Compound  Space group  Case  Method  Remark  Result
clean m-HfO2(001)  -  surface Hf atom (bonded to 5 O, and to F of the adsorbate; 0.9 Å below the adsorbate-free surface's top heavy atom; one of 3 alike) beside reacted ClF3 (split into ClF (on O) and 2 × F (on Hf)), surface concentration Γ = 0.95 nm⁻²  r²SCAN on r²SCAN+rVV10 geometries  the surface is metastable, as it has a lower form; other products may be lower  initial-state Bader charge of Hf (no core hole) 2.64 e; Bader atomic charge q(Hf) in the core-hole final state, hole charge counted 2.79 e; CLS_max − CLS_min for Hf 4f7/2 over like atoms (initial state) 0.31 eV
bare β-Ga2O3(010)  -  Hf atom (in Cl3Hf; bonded to 3 Cl, and to 3 O of the surface) of reacted HfCl4 (split into Cl3Hf (on Ga and O) and Cl (on Ga)), coverage 0.73 per nm²  r²SCAN on r²SCAN+rVV10 geometries  the surface is metastable, as it has a lower form; other products may be lower  initial-state Bader charge of Hf (no core hole) 2.50 e; Bader atomic charge q(Hf) in the core-hole final state, hole charge counted 2.57 e; adsorbate Bader electron gain in the core-hole state (overstates charge transfer) 0.53
ordered Hf0.5Zr0.5O2  Pc  scandium-vacancy pair (Sc_Hf–V_O), polar orthorhombic phase, Hf and Zr in alternate (001) planes, charge -1, on the O site with 2 Hf at 2.13 to 2.25 Å and 2 Zr at 2.13 to 2.26 Å, atom: Hf with 6 O at 2.05 to 2.19 Å, 2.1 Å from the defect  r2SCAN  the vacancy's electrons may be shared out unevenly  ground-state partial charge on hafnium from Bader analysis 2.11 e; defect-induced change in the Bader charge on hafnium -0.55 e
bixbyite yttrium oxide  -  hafnium-vacancy pair (Hf_Y–V_O), charge +1, on the Y site with 6 O at 2.25 to 2.33 Å, atom: Hf with 5 O at 2.07 to 2.19 Å, part of the defect  r2SCAN  the vacancy's electrons may be shared out unevenly  ground-state partial charge on hafnium from Bader analysis 1.68 e
an extra Hf atom in amorphous W39Si23N38  -  relaxed from the largest voids, mean over sites  r2SCAN  a learned potential made the glass  net atomic charge of Hf at its resting site from Bader analysis 2.10 e; volume of the Bader basin of Hf at its resting site 12.0 Å^3; Hf magmom, relaxed site 0 μ_B; nearest-neighbor distance of Hf in the relaxed structure 2.10 Å
hexagonal rhenium  P6_3/mmc  vacancy-assisted hafnium migration, Re-site substitutional–vacancy pair, vacancy also on the Re site  r2SCAN  -  Bader charge on Hf at the saddle point 1.53 e; magnetic moment of Hf at the transition state 0 μ_B; defect relaxation volume in the saddle-point configuration 2.6 Å^3; minimum Hf-Re distance at the transition state 2.73 Å